According to DFT-r2SCAN, fluorine incorporated in place of oxygen in an amorphous InGaZnO<sub>4</sub> network quenched at 3 kelvin per picosecond (O site with Ga–O = 1.84 Å and In–O = 2.06, 2.12 Å before defect formation) (remark: a learned potential made the glass; not checked against measurements; one site in one model) has a Fermi level, counted upwards from the conduction band minimum, at which the ion takes two electrons and parts into a neutral O vacancy and a distant ion (charge +1) of 0.86 eV.